formula; symmetry; system; theory; remark; result
CeGa3Pd2; P6/mmm; (10-10)-oriented surface; RPBE; -; "E_ads(C) from RPBE 2.251 eV; CH3 adsorption energy (RPBE) 0.67 eV; RPBE adsorption energy of C relative to that of CH3 1.58 eV"
AsCuGa2Te2; I-4m2; (0 0 1)-oriented surface; RPBE; -; E_ads(C) from RPBE 5.14 eV
AcAs5; P2_1/m; (1 0 0)-oriented surface; RPBE; -; E_ads(C) from RPBE 4.32 eV
Mg2AlCr3S8; R-3m; (01-12) surface; RPBE; -; E_ads(C) from RPBE 4.30 eV
TcCo2Ga4; R-3m; (01-15) surface; RPBE; -; E_ads(C) from RPBE 2.33 eV
Ni3Sn4Th3; I-43d; (1 1 0)-oriented surface, slab: large; RPBE; -; "E_ads(C) from RPBE 2.25 eV; E_ads(O) from RPBE -2.05 eV; DFT-RPBE ΔΔE_ads(C − O) 4.30 eV"
Ac3Cu; Pnma; (010) surface, slab: large; RPBE; -; "E_ads(C) from RPBE 1.69 eV; CO adsorption energy (RPBE) -1.78 eV; RPBE adsorption energy of C relative to that of CO 3.47 eV"
MoNTa; P4/nmm; (0 0 1)-oriented surface; RPBE; -; E_ads(C) from RPBE 4.07 eV
In2SSe2; I4_1md; (1 1 0)-oriented surface; RPBE; relaxed again to a volume 13% larger than its try's; E_ads(C) from RPBE 4.18 eV
LiPd7; Fm-3m; (1 1 1)-oriented surface; RPBE; -; E_ads(C) from RPBE 2.08 eV
HfGaGe; Cmcm; (010) surface; RPBE; -; E_ads(C) from RPBE 2.53 eV
Ge4Ni3Sc2; Cmce; (1 0 1)-oriented surface; RPBE; -; E_ads(C) from RPBE 2.59 eV